Computed values

crystal; symmetry; system; theory; remark; energy with respect to the ferromagnetically initialized state [meV per Ni atom]
PdNi; Pmmn; no spin; revPBE; doubtful: it includes the strain energy of another functional's geometry; 110.4